1. Er₂O₂Se [P3̄m1, trigonal]: MS-PBEl electronic density of states near the Fermi level (within about 0.2 eV) 2.034 states/eV per atom, spin polarisation in the vicinity of the Fermi level -97.43 %, maximum site-projected spin moment 2.792 Bohr magnetons
2. Co5Se8 [F-43m], (001) surface, 14.5 Å film: r²SCAN+rVV10 specific surface energy 0.63 J/m^2
3. Tl4NiPtBr8 [I4/mmm]: r²SCAN+rVV10 calculated bandgap energy 0.79 eV
4. ordered RbCl₀.₈I₀.₂ [C2/m, monoclinic]: PBEsol wavenumber of the lowest-lying optical phonon at the Brillouin zone centre (negative if imaginary) 37.66 1/cm
5. MgSc₂O [R3m, rhombohedral], (112̄0) face, t_film = 8.0 Å: r²SCAN E_vac − EF 3.28 eV
6. Hf₃Co₂Cu [P4/mmm, tetragonal]: PBEsol electronic density of states near the Fermi level (within about 0.2 eV) 0.837 states/eV per atom, G_Hill 55.99 GPa, Young's modulus (Voigt–Reuss–Hill average) 150.9 GPa, c11 250.4 GPa, c12 129.2 GPa, c13 122.1 GPa
7. AgNCO [P2₁/m, monoclinic], 2D form, number of layers: 1: r²SCAN+D4 electron affinity χ 4.12 eV
8. rutile VO₂ [P4₂/mnm, tetragonal]: HSE06 spin polarisation in the vicinity of the Fermi level 99.92 %, maximum site-projected spin moment 0.891 Bohr magnetons